With DFT (r2SCAN), we obtain for TaLiTeO6 (space group R3) a ΔH_f of -2.08 eV atom⁻¹.

With HSEsol, we obtain for Zn12Mg3PbTe16 (space group I-4m2) a ΔH_f of -0.61 eV atom⁻¹.

Calculations on AgC4N3 (space group Ima2) with r2SCAN+rVV10 yield a ΔH_f of 0.51 eV atom⁻¹.

Calculations on Ni12Ca2Si7 (space group P-6) with DFT (r2SCAN) yield a ΔH_f of -0.56 eV atom⁻¹.

With r2SCAN+rVV10, we obtain for La3RhSb (space group Pnma) a ΔH_f of -0.99 eV atom⁻¹.

Experimentally, LaC2 (I4/mmm) has a formation enthalpy of -17 kcal/mol (298 K). With DFT (r2SCAN), we obtain for tetragonal LaC2 (space group I4/mmm) a ΔH_f of -0.32 eV atom⁻¹.

With r2SCAN+rVV10, we obtain for TiZn7Mg24Te32 (space group P-43m) a ΔH_f of -0.89 eV atom⁻¹.

Calculations on Pd9Ba2Sb3 (space group C2/c) with DFT (PBEsol) yield a ΔH_f of -0.59 eV atom⁻¹.

Calculations on Mg31PdGe16 (space group I-43m) with B3LYP yield a ΔH_f of -0.40 eV atom⁻¹.

With hybrid DFT (HSE06), we obtain for SrHfB2O6 (space group R-3) a ΔH_f of -3.08 eV atom⁻¹.

With DFT (r2SCAN), we obtain for Pd3Sr2As3 (space group Immm) a ΔH_f of -0.95 eV atom⁻¹.

With DFT (r2SCAN), we obtain for Pd3P (space group Pnma) a ΔH_f of -0.51 eV atom⁻¹.